Calculations on the reaction Hf(hfac)* + 3 F* → HfF3(hfac)(g) at the added Hf atom (originally bonded to 6 F) on HfF4(100) with one added HfF4 unit (1.52 nm² cell) with RPBE//r2SCAN+rVV10 (remark: not checked against measurements) yield an energy to desorb the etch product of 0.01 eV.
Calculations on the reaction ZrH3* + F* → Zr vacancy + ZrH3F(g) at a top Zr atom (originally bonded to already come out onto the surface, 6.4 Å from its site, and has 6 F) on F-terminated m-ZrO2(-111) (18.0 F nm⁻²) (reconstructed surface, 1.33 nm² cell) with HSE06-D3(BJ)//r2SCAN+rVV10 (remark: not checked against measurements; includes a rearrangement of the surface; the surface has many rebuilt forms, and lower ones may exist; the surface is metastable, as it has a lower form) yield an energy to desorb the etch product of 3.96 eV.
With ωB97M-V//r2SCAN+rVV10, we obtain for the reaction Al(hfac)3* + 3 H* (on O) → Al vacancy holding 3 H + Al(hfac)3(g) at a top Al atom (originally bonded to 3 O) on bare amorphous Al2O3 (1.11 nm² cell) (remark: not checked against measurements; a state may be metastable; crowded by its periodic images; one patch of a glass that a learned potential made) an energy to desorb the etch product of 2.35 eV.
With HSE06-D3(BJ)//r2SCAN+rVV10, we obtain for the reaction InCl3(NMe3)2* + 3 H* (on O) → In vacancy holding 3 H + InCl3(NMe3)2(g) at a top In atom (originally bonded to 5 O) on bare bixbyite-type In2O3(111) (periodic surface cell, 1.78 nm² in area) (remark: not checked against measurements; a state may be metastable) an energy to desorb the etch product of 1.69 eV.
Calculations on the reaction Y(NH3)* + 3 F* → Y vacancy + YF3(NH3)(g) at a top Y atom (originally bonded to 8 F) on YF3(010) (1.66 nm² cell) with RPBE//r2SCAN+rVV10 (remark: not checked against measurements) yield an energy to desorb the etch product of 2.95 eV.
Calculations on the reaction Hf(acac)3* + F* → Hf vacancy + HfF(acac)3(g) at a top Hf atom (originally bonded to 5 F and 1 O) on amorphous HfO2 surface with an F coverage of 6.7 nm⁻² (periodic surface cell, 1.19 nm² in area) with RPBE//r2SCAN+rVV10 (remark: not checked against measurements; a state may be metastable; crowded by its periodic images; one patch of a glass that a learned potential made; the surface is metastable, as it has a lower form) yield an energy to desorb the etch product of -0.08 eV.
With ωB97M-V//r2SCAN+rVV10, we obtain for the reaction Ga(CH3)* + 2 F* → Ga vacancy + GaF2(CH3)(g) at a top Ga atom (originally bonded to 3 F and 2 O) on F-terminated β-Ga2O3(010) (11.6 F/nm²) (periodic surface cell, 1.37 nm² in area) (remark: not checked against measurements; the surface is metastable, as it has a lower form) an energy to desorb the etch product of 4.38 eV.
With HSE06-D3(BJ)//r2SCAN+rVV10, we obtain for the reaction Zn(CH3)* + F* → ZnF(CH3)(g) at the added Zn atom (originally bonded to 5 F) on ZnF2(110) with one added ZnF2 unit (1.65 nm² cell) (remark: not checked against measurements) an energy to desorb the etch product of 1.60 eV.
Calculations on the reaction YCl3(PMe3)* + 3 H* (on O) → Y vacancy holding 3 H + YCl3(PMe3)(g) at a top Y atom (originally bonded to 5 O) on bare bixbyite-type Y2O3(111) (periodic surface cell, 1.94 nm² in area) with HSE06-D3(BJ)//r2SCAN+rVV10 (remark: not checked against measurements; a state may be metastable) yield an energy to desorb the etch product of 6.83 eV.
Calculations on the reaction Ni(TMEDA)* + 2 Cl* → NiCl2(TMEDA)(g) (TMEDA = tetramethylethylenediamine) at the added Ni atom (originally bonded to 4 Cl) on NiCl2(10-14) with one added NiCl2 unit (1.44 nm² cell) with rev-vdW-DF2//r2SCAN+rVV10 (remark: not checked against measurements) yield an energy to desorb the etch product of 1.32 eV.
Calculations on the reaction Co(hfac)2* → Co vacancy + Co(hfac)2(g) at a top Co atom (originally bonded to 5 Cl) on (10-14) CoCl2 surface (periodic surface cell, 1.49 nm² in area) with ωB97M-V//r2SCAN+rVV10 (remark: not checked against measurements; another spin state is close in energy; crowded by its periodic images) yield an energy to desorb the etch product of 2.01 eV.
Calculations on the reaction Al(py)* + 3 F* → Al vacancy + AlF3(py)(g) (py = pyridine) at a top Al atom (originally bonded to 5 F) on α-AlF3(01-12) at its fivefold site (1.92 nm² cell) with r2SCAN+rVV10 (remark: not checked against measurements) yield an energy to desorb the etch product of 5.95 eV.
With HSE06-D3(BJ)//r2SCAN+rVV10, we obtain for the reaction HfCl2* + 2 F* → HfF2Cl2(g) at the added Hf atom (originally bonded to 6 F) on HfF4(100) with one added HfF4 unit (1.52 nm² cell) (remark: not checked against measurements) an energy to desorb the etch product of 1.47 eV.
Calculations on the reaction ZrCl4* → Zr vacancy + ZrCl4(g) at a top Zr atom (originally bonded to 6 F) on β-ZrF4(-111) surface (periodic surface cell, 1.80 nm² in area) with r2SCAN+rVV10 (remark: not checked against measurements; a state may be metastable) yield an energy to desorb the etch product of 1.53 eV.
With RPBE//r2SCAN+rVV10, we obtain for the reaction Co(HCOO)* → Co(HCOO)(g) at the added Co atom (originally bonded to 3 Co) on Co(0001) with an adatom (1.31 nm² cell) (remark: not checked against measurements; a state may be metastable) an energy to desorb the etch product of 3.20 eV.
Calculations on the reaction Ga(HCOO)2* + F* → Ga vacancy + GaF(HCOO)2(g) at a top Ga atom (originally bonded to 5 F) on GaF3(01-12) surface at its five-coordinated site (periodic surface cell, 2.01 nm² in area) with HSE06-D3(BJ)//r2SCAN+rVV10 (remark: not checked against measurements; a state may be metastable) yield an energy to desorb the etch product of 4.95 eV.
With r2SCAN+rVV10, we obtain for the reaction Mn(py)2* + 2 Cl* → Mn vacancy + MnCl2(py)2(g) (py = pyridine) at a top Mn atom (originally bonded to 5 Cl) on (10-14) MnCl2 surface (periodic surface cell, 1.58 nm² in area) (remark: not checked against measurements; a state may be metastable) an energy to desorb the etch product of 2.19 eV.
Calculations on the reaction La(en)* + 3 F* → La vacancy + LaF3(en)(g) (en = ethylenediamine) at a top La atom (originally bonded to 9 F) on (0001) LaF3 surface (periodic surface cell, 1.33 nm² in area) with rev-vdW-DF2//r2SCAN+rVV10 (remark: not checked against measurements) yield an energy to desorb the etch product of 5.31 eV.
Calculations on the reaction Mg(DME)* + 2 F* → Mg vacancy + MgF2(DME)(g) (DME = 1,2-dimethoxyethane) at a top Mg atom (originally bonded to 5 F) on (110) MgF2 surface (periodic surface cell, 1.58 nm² in area) with ωB97M-V//r2SCAN+rVV10 (remark: not checked against measurements) yield an energy to desorb the etch product of 6.34 eV.
Calculations on the reaction ZnCl2(PMe3)2* + 2 H* (on O) → Zn vacancy holding 2 H + ZnCl2(PMe3)2(g) at a top Zn atom (originally bonded to 3 O) on bare wurtzite ZnO(10-10) (1.34 nm² cell) with r2SCAN+rVV10 (remark: not checked against measurements; a state may be metastable) yield an energy to desorb the etch product of 3.59 eV.
Calculations on the reaction In(PMe3)* + 3 F* → In vacancy + InF3(PMe3)(g) at a top In atom (originally bonded to 6 F) on (01-12) InF3 surface (periodic surface cell, 1.17 nm² in area) with rev-vdW-DF2//r2SCAN+rVV10 (remark: not checked against measurements) yield an energy to desorb the etch product of 4.28 eV.
With ωB97M-V//r2SCAN+rVV10, we obtain for the reaction Sc(NMe2)* + 2 F* → Sc vacancy + ScF2(NMe2)(g) at a top Sc atom (originally bonded to 5 F) on ScF3(100) surface at its five-coordinated site (periodic surface cell, 1.62 nm² in area) (remark: not checked against measurements; a state may be metastable; the vacancy's form may be peculiar to r2SCAN+rVV10) an energy to desorb the etch product of 5.65 eV.
With ωB97M-V//r2SCAN+rVV10, we obtain for the reaction Al(acac)3* → Al vacancy + Al(acac)3(g) at a top Al atom (originally bonded to 4 F and 2 O) on amorphous AlOF (a-AlOF) (reconstructed surface, 1.39 nm² cell) (remark: not checked against measurements; a state may be metastable; crowded by its periodic images; one site of one small amorphous model) an energy to desorb the etch product of 3.32 eV.